Computed values

Within r2SCAN+U, orthorhombic Co₃O₄ (cobalt(II,III) oxide) [#43] is found to have a ρ of 4.76 g cm⁻³. When Co3O4 (Fd-3m) is measured, the density is 6.07 g/cm³ (288 to 298 K).
Within r2SCAN, orthorhombic OsSnSe [#31] (spin polarization neglected) is found to have a ρ of 10.90 g cm⁻³ and a cohesive energy per atom of 4.73 eV/atom.
tetragonal KLuF₄ (potassium lutetium tetrafluoride) [#123] was studied in r2SCAN, where its ρ equals 5.44 g cm⁻³, its energy above the convex hull of competing phases equals 35 meV atom⁻¹ and its cohesive energy per atom equals 5.36 eV/atom. As measured, KLuF4 (phase not stated) has a density of 5.2 g/cm³.
Within r2SCAN, hexagonal Ni₂Y [#191] is found to have a ρ of 6.69 g cm⁻³, an energy above the convex hull of competing phases of 28 meV atom⁻¹, a cohesive energy per atom of 4.82 eV/atom and a DOS(EF) of 0.35 per eV per atom.
Within r2SCAN, anatase hafnium oxide [#141] is found to have a ρ of 8.32 g cm⁻³, an energy above the convex hull of competing phases of 33 meV atom⁻¹ and a cohesive energy per atom of 7.78 eV/atom. In experiments on HfO2 (phase not stated), the density is 10.2 g/cm³ and the cohesive energy is 7.815 eV per atom (heats of formation).
triclinic GaTe₂S₄Cl₃ [#2] was studied in r2SCAN+D4, where its ρ equals 3.13 g cm⁻³.
Within r2SCAN, monoclinic MoCr₂Na₃O₆ [#12] is found to have a ρ of 4.80 g cm⁻³, an energy above the convex hull of competing phases of 49 meV atom⁻¹ and a cohesive energy per atom of 4.87 eV/atom.
NaTaSe3 [Pnma] (no spin) was studied in r2SCAN, where its ρ equals 6.01 g cm⁻³ and its cohesive energy per atom equals 4.33 eV/atom.
Within r2SCAN+D4, orthorhombic As₂O₃ (arsenic trioxide) [#33] is found to have a ρ of 3.98 g cm⁻³. Experimentally, As2O3 (arsenolite, Fd-3m) has a density of 3.87 g/cm³ (298 K, X-ray density).
Within r2SCAN, NiAuSnBi [P3m1] is found to have a ρ of 11.51 g cm⁻³, an energy above the convex hull of competing phases of 44 meV atom⁻¹, a cohesive energy per atom of 3.48 eV/atom and a DOS(EF) of 0.45 per eV per atom.
K2AgCoF6 [P-1] was studied in r2SCAN+U, where its ρ equals 3.95 g cm⁻³ and its energy above the convex hull of competing phases equals 0 meV atom⁻¹.
Within r2SCAN+rVV10, MnI2 [R-3m] is found to have a ρ of 5.11 g cm⁻³, an energy above the convex hull of competing phases of -312 meV atom⁻¹ and a cohesive energy per atom of 2.93 eV/atom. Measurements on MnI2 (CdI2 type, P-3m1) find a density of 5.01 g/cm³ (from X-ray lattice parameters, X-ray diffraction). Measurements on MnI2 (P-3m1) find a cohesive energy of 2.64 eV per atom (heats of formation).
Within r2SCAN, Sr2MgZnSi2 [Pmc21] is found to have a ρ of 3.56 g cm⁻³, an energy above the convex hull of competing phases of 71 meV atom⁻¹, a cohesive energy per atom of 3.11 eV/atom and a DOS(EF) of 0.08 per eV per atom.
Within r2SCAN, cubic AgCu₄Zr [#216] is found to have a ρ of 9.03 g cm⁻³, an energy above the convex hull of competing phases of -23 meV atom⁻¹, a cohesive energy per atom of 4.18 eV/atom and a DOS(EF) of 0.61 per eV per atom.
Within r2SCAN, rhombohedral Mg₃LuN₃ [#148] is found to have a ρ of 5.34 g cm⁻³ and a cohesive energy per atom of 4.47 eV/atom.
tetragonal CoHgGeS₄ [#121] was studied in r2SCAN, where its ρ equals 4.89 g cm⁻³ and its cohesive energy per atom equals 3.34 eV/atom.
hexagonal AcCl₃ (actinium chloride) [#176] was studied in r2SCAN, where its ρ equals 4.71 g cm⁻³, its energy above the convex hull of competing phases equals -1463 meV atom⁻¹ and its cohesive energy per atom equals 4.74 eV/atom. Experimentally, it has a density of 4.81 g/cm³ (hexagonal, 293 K).
triclinic AgSbF₉ [#1] was studied in r2SCAN+rVV10, where its ρ equals 4.53 g cm⁻³, its energy above the convex hull of competing phases equals 65 meV atom⁻¹ and its cohesive energy per atom equals 2.97 eV/atom.
Within r2SCAN, trigonal Mn₂SrAs₂ [#164] is found to have a ρ of 4.97 g cm⁻³, an energy above the convex hull of competing phases of -136 meV atom⁻¹ and a cohesive energy per atom of 3.73 eV/atom.
Within r2SCAN, Cr2Ir3B4 [Cmmm] is found to have a ρ of 12.97 g cm⁻³, an energy above the convex hull of competing phases of 46 meV atom⁻¹, a cohesive energy per atom of 6.18 eV/atom and a DOS(EF) of 0.39 per eV per atom.
UZrN2 [R-3m] was studied in PBE, where its ρ equals 11.20 g cm⁻³, its energy above the convex hull of competing phases equals -33 meV atom⁻¹, its cohesive energy per atom equals 7.30 eV/atom and its DOS(EF) equals 1.16 per eV per atom.
orthorhombic PdKBr₃ [#62] was studied in r2SCAN, where its ρ equals 4.62 g cm⁻³, its energy above the convex hull of competing phases equals 28 meV atom⁻¹, its cohesive energy per atom equals 2.83 eV/atom and its DOS(EF) equals 0.27 per eV per atom.
orthorhombic VCdO₃ [#62] was studied in r2SCAN+rVV10, where its ρ equals 5.31 g cm⁻³, its energy above the convex hull of competing phases equals 1 meV atom⁻¹ and its cohesive energy per atom equals 5.12 eV/atom.
Within r2SCAN, ABW-type FeCsSiO₄ is found to have a ρ of 3.84 g cm⁻³, an energy above the convex hull of competing phases of -28 meV atom⁻¹ and a cohesive energy per atom of 5.44 eV/atom.
Rb3NiCl5 [P63/mcm] was studied in r2SCAN+U, where its ρ equals 3.28 g cm⁻³ and its energy above the convex hull of competing phases equals 96 meV atom⁻¹.
Within r2SCAN, orthorhombic Ga₂Cs₂GeSb₄ [#72] is found to have a ρ of 4.91 g cm⁻³, an energy above the convex hull of competing phases of 40 meV atom⁻¹ and a cohesive energy per atom of 2.70 eV/atom.
monoclinic Ti₃CrRbO₈ [#8] was studied in r2SCAN+rVV10, where its ρ equals 4.50 g cm⁻³, its energy above the convex hull of competing phases equals 1 meV atom⁻¹ and its cohesive energy per atom equals 6.33 eV/atom.
OsBrF5 [P4/n] was studied in r2SCAN, where its ρ equals 4.77 g cm⁻³, its energy above the convex hull of competing phases equals 56 meV atom⁻¹, its cohesive energy per atom equals 3.58 eV/atom and its DOS(EF) equals 0.66 per eV per atom.
Within r2SCAN, orthorhombic BiEuLi [#62] is found to have a ρ of 7.36 g cm⁻³, an energy above the convex hull of competing phases of -87 meV atom⁻¹, a cohesive energy per atom of 2.98 eV/atom and a DOS(EF) of 0.08 per eV per atom.
Within r2SCAN, cubic Mn₄YLa [#216] is found to have a ρ of 5.78 g cm⁻³, a cohesive energy per atom of 3.51 eV/atom and a DOS(EF) of 0.764 per eV per atom.
tetragonal Al₃Li₈As [#119] was studied in PBE, where its ρ equals 1.86 g cm⁻³, its energy above the convex hull of competing phases equals 34 meV atom⁻¹, its cohesive energy per atom equals 2.51 eV/atom and its DOS(EF) equals 0.19 per eV per atom.
Within r2SCAN+rVV10, tetragonal Ta₂KO₄Cl₂F [#139] is found to have a ρ of 5.38 g cm⁻³ and a cohesive energy per atom of 6.04 eV/atom.